DFT results

Al-site La (LaAl) in cubic ordered Ga0.875Al0.125As in F-43m, #216 (alloy with ordered site occupancies) was studied in DD-RSH-CAM, where its distance from the La atom to its nearest neighbour, As (charge 0) equals 2.78 Å and its displacement of the La atom from the lattice site (charge 0) equals 1.11 Å.